DFT results

Q: What does r²SCAN give for Mg2CdIn (P4/mmm, #123)?
A: The net moment is 0.00 μB per atom.

Q: What does r²SCAN give for CaAlCH (P4/nmm)?
A: The net moment is 0.00 μB per atom.

Task: estimate the GGA-PBEsol result for BaNb2O5 (I41/amd, #141).
Answer: net moment 0.00 μB per atom

Task: estimate the r²SCAN+rVV10 result for SrHgSiS4 (Ama2, #40).
Answer: net moment 0.00 μB per atom